Computed values

MACE-MPA-0 (machine-learned potential) run on BaGa2As2O7 [No. 155] (remark: without LO-TO splitting) finished: top zone-centre optical mode = 870 cm-1
PET-OMat-S (machine-learned potential) run on LaPt5P [No. 123] finished: formation energy from the elements = -0.67 eV per atom
r2SCAN run on FrInO2 [No. 122] finished: a-axis length = 6.394 Å, length of lattice vector c = 8.566 Å, ρ = 7.014 g/cm3, average nearest-neighbor distance ⟨d_NN⟩ = 2.326 Å, shortest center-to-vertex distance in the O coordination polyhedron = 2.061 Å, largest O–ligand distance in the first coordination shell = 2.061 Å
AM05 run on YZn2Ga2 [No. 139], at 3 GPa finished: atomic volume = 17.0 Å^3/atom